Computed values

According to PBE+D3(BJ), BiSb3Se6 (space group R3m) (strained +0.75% in shear between [1-100] and [0001]) has an average nearest-neighbor distance ⟨dNN⟩ of 2.848 angstrom, a shortest Se–neighbor distance in the first coordination shell of 2.801 angstrom and a longest Se–X distance (X = first-shell neighbor) of 3.057 angstrom.
At the r²SCAN level, SnGe6C (space group P3m1) (+3% axial strain along [0001] at fixed cross-section) shows an average nearest-neighbor distance ⟨dNN⟩ of 2.319 angstrom, a shortest Ge–neighbor distance in the first coordination shell of 2.024 angstrom and a longest Ge–X distance (X = first-shell neighbor) of 2.742 angstrom.
At the PBE+D3(BJ) level, BiSb3SeTe5 (space group Cm) (+2.4% (100) biaxial strain, out-of-plane dimension fixed) shows an average nearest-neighbor distance ⟨dNN⟩ of 3.000 angstrom, a shortest Sb–neighbor distance in the first coordination shell of 2.831 angstrom and a longest Sb–X distance (X = first-shell neighbor) of 3.245 angstrom.
According to PBEsol, a 2D slab of Hf2SSe3 has an average nearest-neighbor distance ⟨dNN⟩ of 2.590 angstrom, an out-of-plane distance between the outermost atoms of 3.182 angstrom, a lattice parameter a of 3.681 angstrom, a lattice parameter b of 6.372 angstrom and a ⟨d⟩ from the Hf site to its 6 NNs of 2.624 angstrom.
According to PBEsol, AuAgIn (space group P6_3/mmc) (lattice parameters set to AuNiIn values) has an average nearest-neighbor distance ⟨dNN⟩ of 2.629 angstrom and a ⟨d⟩ from the Ag site to its 11 NNs of 2.790 angstrom.
At the LDA level, GeSi3O8 (space group C2) (lattice parameters set to SnSi3O8 values) shows an average nearest-neighbor distance ⟨dNN⟩ of 1.623 angstrom and a ⟨d⟩ from the Ge site to its 4 NNs of 1.732 angstrom.
According to r²SCAN, HfTiN (space group Cmmm) (-1.5% axial strain along [100] at fixed cross-section) has an average nearest-neighbor distance ⟨dNN⟩ of 2.116 angstrom, a shortest N–neighbor distance in the first coordination shell of 2.081 angstrom and a longest N–X distance (X = first-shell neighbor) of 2.219 angstrom.
At the PBEsol level, MnCoPd2 (space group Pmmm) (lattice parameters set to MnCoNi2 values) shows an average nearest-neighbor distance ⟨dNN⟩ of 2.454 angstrom and a ⟨d⟩ from the Pd site to its 12 NNs of 2.470 angstrom.
At the PBEsol level, a 2D slab of CrFeBr6 (biaxial in-plane strain ε = +0.8%) (remark: not the ground state) shows an average nearest-neighbor distance ⟨dNN⟩ of 2.487 angstrom, an out-of-plane distance between the outermost atoms of 2.869 angstrom, a shortest Fe–neighbor distance in the first coordination shell of 2.529 angstrom and a longest Fe–X distance (X = first-shell neighbor) of 2.529 angstrom.
At the PBE level, SrBiFeMnO6 (space group R3) (-4.5% axial strain along [0001] at fixed cross-section) shows an average nearest-neighbor distance ⟨dNN⟩ of 2.032 angstrom, a shortest Mn–neighbor distance in the first coordination shell of 1.909 angstrom and a longest Mn–X distance (X = first-shell neighbor) of 1.936 angstrom.
According to PBEsol, AuCu5Sn6 (space group C2/m) (+1.5% axial strain along [100] at fixed cross-section) has an average nearest-neighbor distance ⟨dNN⟩ of 2.620 angstrom, a shortest Au–neighbor distance in the first coordination shell of 2.549 angstrom and a longest Au–X distance (X = first-shell neighbor) of 2.825 angstrom.
According to PBE, ZrTiCr2Fe2 (space group Amm2) (-3% (010) biaxial strain, out-of-plane dimension fixed) has an average nearest-neighbor distance ⟨dNN⟩ of 2.452 angstrom, a shortest Cr–neighbor distance in the first coordination shell of 2.280 angstrom and a longest Cr–X distance (X = first-shell neighbor) of 2.488 angstrom.
At the PBEsol level, CoPt (space group P-6m2) (lattice parameters set to CoCu values) shows an average nearest-neighbor distance ⟨dNN⟩ of 2.456 angstrom and a ⟨d⟩ from the Pt site to its 12 NNs of 2.489 angstrom.
According to PBE, MgI2O6 (space group P2_1) (strained +2.25% in shear between [010] and [001]) has an average nearest-neighbor distance ⟨dNN⟩ of 1.862 angstrom, a shortest Mg–neighbor distance in the first coordination shell of 2.060 angstrom and a longest Mg–X distance (X = first-shell neighbor) of 2.163 angstrom.
According to PBEsol, Mo3Al (space group Fm-3m) (lattice parameters set to Cu3Al values) has an average nearest-neighbor distance ⟨dNN⟩ of 2.506 angstrom and a ⟨d⟩ from the Mo site to its 8 NNs of 2.506 angstrom.
According to PBEsol, a 2D slab of Ta2GeO2 has an average nearest-neighbor distance ⟨dNN⟩ of 2.064 angstrom, an out-of-plane distance between the outermost atoms of 6.934 angstrom, a lattice parameter a of 3.012 angstrom and a ⟨d⟩ from the Ta site to its 2 NNs of 1.886 angstrom.
At the PBE level, Ga6P5As (space group P3m1) (lattice parameters set to In6P5As values) shows an average nearest-neighbor distance ⟨dNN⟩ of 2.584 angstrom and a ⟨d⟩ from the Ga site to its 4 NNs of 2.596 angstrom.
According to PBEsol, CrWN2 (space group P-6m2) (-1.5% (0001) biaxial strain, out-of-plane dimension fixed) has an average nearest-neighbor distance ⟨dNN⟩ of 2.067 angstrom, a shortest Cr–neighbor distance in the first coordination shell of 2.050 angstrom and a longest Cr–X distance (X = first-shell neighbor) of 2.050 angstrom.
At the r2SCAN+D3(BJ) level, H4SnN2F2 (space group C2/m) (strained +1.5% in shear between [001] and [010]) shows an average nearest-neighbor distance ⟨dNN⟩ of 1.310 angstrom, a shortest Sn–neighbor distance in the first coordination shell of 2.021 angstrom and a longest Sn–X distance (X = first-shell neighbor) of 2.151 angstrom.
At the r²SCAN level, Hf3Zr3N4O6 (space group Cm) (+0.75% shear strain between [001] and [100]) shows an average nearest-neighbor distance ⟨dNN⟩ of 2.076 angstrom, a shortest Hf–neighbor distance in the first coordination shell of 2.059 angstrom and a longest Hf–X distance (X = first-shell neighbor) of 2.304 angstrom.
At the r2SCAN+D3(BJ) level, ReSTe (space group R3m) (+2% (0001) biaxial strain, out-of-plane dimension fixed) shows an average nearest-neighbor distance ⟨dNN⟩ of 2.499 angstrom, a shortest Re–neighbor distance in the first coordination shell of 2.371 angstrom and a longest Re–X distance (X = first-shell neighbor) of 2.371 angstrom.
At the PBEsol level, ZrTiO4 (space group Cmmm) (+1.5% shear strain between [100] and [010]) shows an average nearest-neighbor distance ⟨dNN⟩ of 1.987 angstrom, a shortest Ti–neighbor distance in the first coordination shell of 1.957 angstrom and a longest Ti–X distance (X = first-shell neighbor) of 1.993 angstrom.
According to PBEsol, MnCo7 (space group P4/mmm) (+2.4% (001) biaxial strain, out-of-plane dimension fixed) has an average nearest-neighbor distance ⟨dNN⟩ of 2.469 angstrom, a shortest Co–neighbor distance in the first coordination shell of 2.456 angstrom and a longest Co–X distance (X = first-shell neighbor) of 2.511 angstrom.
According to rVV10, Ge2SSe (space group Pmn2_1) (strained +3.6% in shear between [100] and [001]) has an average nearest-neighbor distance ⟨dNN⟩ of 2.535 angstrom, a shortest Ge–neighbor distance in the first coordination shell of 2.474 angstrom and a longest Ge–X distance (X = first-shell neighbor) of 2.632 angstrom.
At the rVV10 level, W3MoSe7Te (space group Cm) (+3.38% shear strain between [001] and [010]) shows an average nearest-neighbor distance ⟨dNN⟩ of 2.578 angstrom, a shortest Se–neighbor distance in the first coordination shell of 2.557 angstrom and a longest Se–X distance (X = first-shell neighbor) of 2.595 angstrom.
At the PBEsol level, InGaO3 II (+3% axial strain along [0001] at fixed cross-section) shows an average nearest-neighbor distance ⟨dNN⟩ of 2.016 angstrom, a shortest O–neighbor distance in the first coordination shell of 1.922 angstrom and a longest O–X distance (X = first-shell neighbor) of 2.211 angstrom.
According to PBEsol, Ge3Si5 (space group P3m1) (+2.25% shear strain between [1-100] and [0001]) has an average nearest-neighbor distance ⟨dNN⟩ of 2.381 angstrom, a shortest Si–neighbor distance in the first coordination shell of 2.368 angstrom and a longest Si–X distance (X = first-shell neighbor) of 2.421 angstrom.
At the PBEsol level, Ag2In2Bi (space group Cm) (lattice parameters set to Ag2In2Sn values) shows an average nearest-neighbor distance ⟨dNN⟩ of 2.929 angstrom and a ⟨d⟩ from the Bi site to its 12 NNs of 3.153 angstrom.
At the PBE level, alpha-tungsten trioxide (space group P4/ncc) (remark: doubtful) shows an average nearest-neighbor distance ⟨dNN⟩ of 1.842 angstrom.
According to PBE, a 2D slab of GeBiSbTe4 (uniaxial strain εyy = -1%, y in-plane and ⊥ shortest lattice vector) has an average nearest-neighbor distance ⟨dNN⟩ of 2.995 angstrom, an out-of-plane distance between the outermost atoms of 11.26 angstrom, a shortest Te–neighbor distance in the first coordination shell of 2.830 angstrom, a longest Te–X distance (X = first-shell neighbor) of 3.309 angstrom and an in-plane lateral strain of 0.261 %.
At the PBE level, γ-magnesium hydride (+2% (001) biaxial strain, out-of-plane dimension fixed) shows an average nearest-neighbor distance ⟨dNN⟩ of 1.942 angstrom, a shortest Mg–neighbor distance in the first coordination shell of 1.942 angstrom and a longest Mg–X distance (X = first-shell neighbor) of 2.034 angstrom.
According to PBE, PF4Br (space group P4/nmm) (lattice parameters set to PF4I values) has an average nearest-neighbor distance ⟨dNN⟩ of 1.810 angstrom and a ⟨d⟩ from the Br site to its 20 NNs of 3.676 angstrom.